{"formula": "(0001)-oriented wurtzite-phase ZnO, surface-hydroxylated to 5.6 bridging OH groups/nm²", "case": "surface Zn atom (bonded to 3 O, and to Cl of the adsorbate; 1.5 Å below the adsorbate-free surface's top heavy atom) beside intact adsorbed SiH2Cl2, coverage = 0.92/nm2", "xc": "r2SCAN ΔSCF on r2SCAN+rVV10 geometries", "remark": "its lab check passed, but had no case like this; the slab has an unscreened polarization field; at best metastable, as a reacted form is lower; a bond of the surface opens", "final-state (screening) part of the Zn 2p3/2 shift (relative to the substrate's own line) [eV]": 0.02}